Task: estimate the r2SCAN result for interstitial H in wurtzite InN (space group P63mc) (charge +1) (remark: rough, as an atom is too loosely held to be harmonic).
Answer: on-site force constant of H (softest direction) 2.5 eV/Å², on-site force constant of H (intermediate direction) 2.6 eV/Å² and on-site force constant of H (stiffest direction) 36.2 eV/Å²

Q: What does r²SCAN on HSE06 geometries give for a pair made of a nitrogen dopant on an oxygen site and an interstitial copper atom in quartz (SiO2) (space group P3_221) (charge +1, spin 1/2, about C1 symmetry, nucleus: O with 2 Si at 1.61 to 1.63 Å, 2.82 Å from the atom with the most spin) (remark: in a test radical the isotropic part was over 25% off the all-electron value)?
A: The isotropic ¹⁷O hyperfine coupling a is -2.12 MHz and the axial ¹⁷O hyperfine coupling b (A∥ = a + 2b) is -1.41 MHz.

Q: What does r²SCAN+SOC give for NiSi2 (space group Fm-3m) (remark: not checked against measurements)?
A: The product ρλ of resistivity and mean free path (constant mean free path) is 13.8 ×10⁻¹⁶ Ω m².

Task: estimate the r²SCAN+rVV10 result for the reaction Al-N + NH3 → Al-NH2 + H-N of one molecule with one Al-N bond in amorphous AlN (at one 1.86 Å bond picked for a low product, with the attacked Al bonded to 4 N, and the leaving N to 4 Al at angles of 94°, 101° and 139° to the bond, at the transition state) (remark: a learned potential made the glass; other bonds change too; the attacked bond doesn't fully break).
Answer: imaginary wavenumber with the rest of the glass held still 871 cm-1, distance from the attacked Al to the leaving N 1.87 Å, distance from the attacked Al to the molecule's N 2.40 Å, distance from the molecule's N to the transferred H 1.24 Å and distance from the leaving N to the transferred H 1.36 Å

Task: estimate the rev-vdW-DF2 result for SiH3(NiPr2) adsorbed on bare cubic TaN(100), distorted (coverage 0.65 per nm², intact) (remark: the thin slab distorts; the surface is metastable, as it has a lower form; at best metastable, as a reacted form is lower in r2SCAN+rVV10).
Answer: shortest bond from adsorbate Si to surface N 1.77 Å

Task: estimate the r²SCAN+rVV10 result for the reaction Si-H + H2O → Si-OH + H2 of one molecule with one Si-H bond in a-SiN:H with 20 at.% H (Si44N62H26 model) (one 1.48 Å bond chosen for a low-energy final state, first coordination shell 1 H + 3 N around the attacked Si and 1 Si around the leaving H) (remark: barely checked against measurements; the glass is a bond-switching model; probably about 0.2 eV too low, to judge by coupled cluster on molecules).
Answer: transition-state energy (relative to the free gas and the empty glass) 1.21 eV and activation barrier (from the molecule's lowest state beside the bond) 1.91 eV

Task: estimate the rev-vdW-DF2 result for trisilylamine adsorbed on bare C54-TiSi2(001) (non-dissociative adsorption, θ = 0.64 nm⁻²) (remark: not checked against measurements; the thin slab distorts; the surface is metastable, as it has a lower form; at best metastable, as a reacted form is lower in r2SCAN+rVV10; a bond of the surface opens).
Answer: adsorption energy (negative if bound) -1.64 eV

Task: estimate the HSE06-D3(BJ)//r²SCAN+rVV10 result for the etch step *In + *OH + HCl(g) → *In-Cl + H2O(g) (HCl turning OH into H2O, with its Cl going to In) on amorphous InGaZnO4 surface bearing 6.9 OH per square nanometre (1.16 nm² surface cell) (remark: not checked against measurements; no saddle was found; one patch of a glass that a learned potential made; the barrier from the intact adsorbed state is unknown; the surface is metastable, as it has a lower form).
Answer: overall barrier (largest rise from any state to a later one, desorption included) 0.43 eV